Within LDA on r2SCAN+rVV10 geometries, a wurtzite-phase AlN(0001) layer between two rhodium (001) contacts held at the same potential (8 cation layers, fcc rhodium pseudomorphic to the film, single ferroelectric domain, abrupt junctions) (remark: the same calculation in r2SCAN+rVV10 missed its lab check; includes any change in the interface's bonding) is found to have a ΔΦ<sub>B</sub> for electrons (P away from electrode − P toward electrode) of 0.08 eV.

Within TASK on r2SCAN+rVV10 geometries, a ferroelectric o-phase (Pca21) HfO<sub>2</sub> (111) layer between two grounded N-terminated MoN (0001) contacts (single-domain film of 6 cation layers, sharp interfaces, MoN (NiAs structure) strained to the film lattice, P relative to cubic fluorite) (remark: the same calculation in r2SCAN+rVV10 missed its lab check; the electrode is strained by up to 5.9%; an electrode reconstructed; includes any change in the interface's bonding) is found to have a ΔΦ<sub>B</sub> for electrons (P away from electrode − P toward electrode) of 0.28 eV.